First-principles data

Q: What does DFT-PBE give for Ni1 Pd3 Pt2 Si3 [Amm2, No. 38]?
A: The volume is 14.1 Å³ per atom.

Task: estimate the DFT (LDA) result for Mo2 Re1 [Fmmm, No. 69].
Answer: density of states within about 0.2 eV of the Fermi level 0.888 states/eV per atom and mean Fermi velocity 6.536 10⁵ m/s

Experimentally, Zr5SiSb3 (P63/mcm) has a = 8.569, c = 5.793 Å (Mn5Si3 type, Si-filled).
Task: estimate the DFT (LDA) result for Zr5SiSb3 [P63/mcm].
Answer: lattice constant a 8.511 Å and lattice constant c 5.744 Å

Task: estimate the MS2 result for a neutral Ga-on-Al antisite in Ga3AlO6 [R3] (40-atom cell, from the pure elements) (remark: doubtful: it includes the strain energy of another functional's geometry).
Answer: formation energy 3.17 eV